crystal & space group & system & theory & remark & formation enthalpy [eV] \\
\hline
YRuZn$_{4}$ & #216 & neutral yttrium vacancy, 24-atom supercell, referenced to the pure elements & DFT-HSE06 & doubtful: it includes the strain energy of another functional's geometry & 4.89 \\